Calculated properties

## Al4PAs2Sb (100) (I-42m), thickness t = 8.6 Å
hybrid DFT (HSE06) results
surface energy: 1.16 J/m2